At the r²SCAN+U level, Fe<sub>2</sub>MoO<sub>6</sub> (Pbcn) shows a formation energy per atom of -1.76 eV per atom. According to r2SCAN, AgBiS<sub>2</sub> (C2/c) has a formation energy per atom of -0.31 eV per atom. As measured, AgBiS2 (phase not stated) has a formation enthalpy of -118.6 kJ/mol, or -0.3073 eV/atom (298 K, EMF). According to r²SCAN+rVV10, As<sub>2</sub>TeS<sub>2</sub> (C2) has a formation energy per atom of -0.06 eV per atom. At the r²SCAN+U level, K<sub>5</sub>CuO<sub>2</sub>(O<sub>2</sub>) (Cc) shows a formation energy per atom of -1.18 eV per atom. At the r²SCANh level, anti-K2NiF4-type Sr<sub>4</sub>Sb<sub>2</sub>O shows a formation energy per atom of -1.84 eV per atom. According to r²SCAN0, Lu4Be3O9 (P21/c) has a formation energy per atom of -3.51 eV per atom. At the vdW-DF-cx level, Re<sub>2</sub>Os (R3m) shows a formation energy per atom of -0.02 eV per atom. According to rev-vdW-DF2, Po<sub>3</sub>Te<sub>2</sub> (R-3m) has a formation energy per atom of 0.00 eV per atom. According to r2SCAN, Al<sub>16</sub>Sb<sub>15</sub>Te (I-43m) has a formation energy per atom of -0.24 eV per atom. According to r2SCAN, GeTeO<sub>5</sub> (P-1) has a formation energy per atom of -1.27 eV per atom. According to r²SCAN+rVV10, MoIrGa (F-43m) has a formation energy per atom of -0.28 eV per atom. According to r2SCAN, MnGaO<sub>3</sub> (Pmma) has a formation energy per atom of -2.07 eV per atom. At the r²SCAN+rVV10 level, orthorhombic BiSbSe3 (Pnma) shows a formation energy per atom of -0.36 eV per atom. At the r2SCAN level, Ba<sub>3</sub>Pb<sub>4</sub>Zr<sub>2</sub>O<sub>7</sub>S<sub>4</sub> (I4/mmm) shows a formation energy per atom of -2.33 eV per atom. At the r2SCAN level, YTaB4 (P6/mmm) shows a formation energy per atom of -0.79 eV per atom. According to HSE06, Mg<sub>2</sub>Sn<sub>3</sub>O<sub>8</sub> (P6<sub>3</sub>mc) has a formation energy per atom of -1.98 eV per atom. At the r2SCAN level, Ca<sub>2</sub>Tm<sub>3</sub>As<sub>3</sub>TeS (Cm) shows a formation energy per atom of -1.84 eV per atom. According to r²SCAN+rVV10, GaAlSe<sub>3</sub> (R3m) has a formation energy per atom of -0.83 eV per atom. According to r²SCAN0, La<sub>2</sub>W<sub>3</sub>O<sub>12</sub> (Pbcn) has a formation energy per atom of -2.79 eV per atom. Measurements on La2W3O12 (C2/c) find a formation enthalpy of -4540 kJ/mol. According to r²SCAN+U, LaNpO<sub>4</sub> (P4/mmm) has a formation energy per atom of -3.51 eV per atom. According to HSE06, Gd2Y2O4TeF2 (I4/mmm) has a formation energy per atom of -3.57 eV per atom. At the r2SCAN level, Y2Co3Al9 (C2/c) shows a formation energy per atom of -0.53 eV per atom. According to r2SCAN, LaAgO2 (R-3m) has a formation energy per atom of -2.37 eV per atom. At the r2SCAN level, V<sub>6</sub>IrSi (F4<sub>1</sub>32) shows a formation energy per atom of -0.54 eV per atom.